{"formula": "the gas-phase ligand exchange IrCl(CO)3 + SiH2I2 → IrI(CO)3 + SiH2ClI", "xc": "ωB97X-D3(BJ)", "Ir-Cl distance (reacting bond in the first reactant) [Å]": 2.33, "Ir-Cl Mayer bond order (reacting bond in the first reactant)": 0.75, "Hirshfeld charge on the Ir in the first reactant [e]": 0.00, "Si-I distance (reacting bond in the second reactant) [Å]": 2.41, "Si-I Mayer bond order (reacting bond in the second reactant)": 1.18, "Hirshfeld charge on the Si in the second reactant [e]": 0.24}
{"formula": "activated complex of the bimolecular gas-phase abstraction in which IrCl(CO)3 and SiCl3 react to form Ir(CO)3 and SiCl4", "case": "doublet path", "xc": "ωB97X-D3(BJ)", "Ir-Cl distance (breaking bond) [Å]": 2.54, "Ir-Cl Mayer bond order (breaking bond)": 0.25, "Si-Cl distance (forming bond) [Å]": 2.09, "Si-Cl Mayer bond order (forming bond)": 1.05}